formula & space group & case & method & remark & result \\
\hline
AlAuTi & I4mm & silicon on the aluminum site (Si_Al), 1 in 9 & AM05 & - & average DOS within approximately ±0.4 eV of the Fermi level 0.575 states/eV per atom \\
Ti2NAs & R3m & neutral titanium monovacancy (V_Ti) (site 1 of 2), 28-atom cell & HISS & - & average DOS within approximately ±0.4 eV of the Fermi level 0.294 states/eV per atom \\
ReMoS3Te & Pm & - & HISS & - & average DOS within approximately ±0.4 eV of the Fermi level 0.296 states/eV per atom \\
Sc6IrRh3Cu2 & Cm & - & LDA & - & average DOS within approximately ±0.4 eV of the Fermi level 0.596 states/eV per atom \\
In3Ni2 & P-3m1 & tantalum on the indium site (Ta_In) (6-fold site), 1 in 18 & optB88-vdW & - & average DOS within approximately ±0.4 eV of the Fermi level 0.394 states/eV per atom \\
W2CdZnSe8 & P2 & - & MS-PBEl & - & average DOS within approximately ±0.4 eV of the Fermi level 0.388 states/eV per atom \\
HgAg7Pd6 & C2 & - & WC & - & average DOS within approximately ±0.4 eV of the Fermi level 0.400 states/eV per atom \\
HfZrTa2Sn2 & Fmm2 & - & HSE06 & - & average DOS within approximately ±0.4 eV of the Fermi level 0.399 states/eV per atom \\
AgCu4Al3 & Pmma & neutral Al-on-Ag antisite, 32-atom cell & HSE06 & - & average DOS within approximately ±0.4 eV of the Fermi level 0.172 states/eV per atom \\
Y6LuGaO & F-43m & - & WC & - & average DOS within approximately ±0.4 eV of the Fermi level 1.056 states/eV per atom \\
Ni3Sn-type InTi3 & - & copper on the indium site (Cu_In), 16.7% Cu & r2SCAN+SOC & - & average DOS within approximately ±0.4 eV of the Fermi level 1.218 states/eV per atom \\
SnVS2Se2 & P-3m1 & antimony on the tin site (Sb_Sn), 1 in 4 & r2SCAN+D3(BJ) & - & average DOS within approximately ±0.4 eV of the Fermi level 0.398 states/eV per atom; degree of spin polarisation around EF 66.07 %; total magnetization of the cell 4.427 Bohr magnetons; largest local magnetic moment (spin contribution) 1.411 Bohr magnetons \\
Au6ZrMg & C2/m & titanium on the zirconium site (Ti_Zr), 1 in 4 & r²SCAN & - & average DOS within approximately ±0.4 eV of the Fermi level 0.372 states/eV per atom \\
Au5Ti3 & P4/mmm & niobium on the titanium site (Nb_Ti) (next to 10 Au), 16.7% Nb & r2SCAN+SOC & - & average DOS within approximately ±0.4 eV of the Fermi level 0.628 states/eV per atom; total magnetization of the cell 4.687 Bohr magnetons; largest local magnetic moment (spin contribution) 0.677 Bohr magnetons; maximum absolute m_orb over all atomic sites 0.050 Bohr magnetons \\
InCu & P63/mmc & neutral copper-on-indium antisite defect (Cu_In), 24-atom cell & EV93 & - & average DOS within approximately ±0.4 eV of the Fermi level 0.350 states/eV per atom \\
Al4Ru5Mn & P4/mmm & neutral manganese-on-aluminum antisite defect (Mn_Al) (site 2 of 2), 40-atom cell & r²SCAN & - & average DOS within approximately ±0.4 eV of the Fermi level 0.611 states/eV per atom; degree of spin polarisation around EF 25.67 %; largest local magnetic moment (spin contribution) 3.226 Bohr magnetons \\
WNbS2Te2 & - & ultrathin sheet & PBEsol & - & average DOS within approximately ±0.4 eV of the Fermi level 0.553 states/eV per atom \\
TaTi2Nb3Pt2 & C2 & - & r²SCAN & - & average DOS within approximately ±0.4 eV of the Fermi level 0.700 states/eV per atom; mixing energy relative to Ta3Nb3Pt2 and Ti3Nb3Pt2 in the R32 structure -11.21 meV atom⁻¹ \\
TaVB3 & Cmcm & neutral V vacancy, 50-atom cell & PBEsol & - & average DOS within approximately ±0.4 eV of the Fermi level 0.295 states/eV per atom \\
Sn3CoFe2 & Cmmm & - & PBEsol & - & average DOS within approximately ±0.4 eV of the Fermi level 0.893 states/eV per atom; degree of spin polarisation around EF -43.62 %; largest local magnetic moment (spin contribution) 1.487 Bohr magnetons \\
FeRuCaSi2 & I-4m2 & - & r2SCAN+rVV10 & doubtful: the cells may be in different spin or electronic states, so their differences needn't come from the stated change & average DOS within approximately ±0.4 eV of the Fermi level 0.680 states/eV per atom \\
Al2RhRu & Fm-3m & - & AM05 & doubtful & average DOS within approximately ±0.4 eV of the Fermi level 0.423 states/eV per atom \\
Pt12FeHf3 & P4/mmm & neutral platinum-on-hafnium antisite defect (Pt_Hf) (site 1 of 2), 32-atom cell & rMS-RPBEl & - & average DOS within approximately ±0.4 eV of the Fermi level 0.675 states/eV per atom; degree of spin polarisation around EF -12.22 %; largest local magnetic moment (spin contribution) 3.586 Bohr magnetons \\
NaPt3O4 & Pm-3n & C substituting for O, 1 in 16 & r²SCAN & - & average DOS within approximately ±0.4 eV of the Fermi level 0.178 states/eV per atom \\